Computed values

When tetragonal NbVPt2 (space group P4/mmm) is calculated with HSE06, the formation energy is -0.73 eV/atom.